DFT results

formula, system, theory, remark, "ΔE_seg (reference: solute at its most stable site in bulk Mo, negative = favourable) [eV]"
interstitial C at the asymmetric 40.5° grain boundary (5 -14 3)/(-5 -13 6) (Σ23) in bcc Mo, "site ranked 25 of 82 from the most stable by a learned potential, 0.66 solute atoms per nm²", RPBE, not checked against measurements, -1.49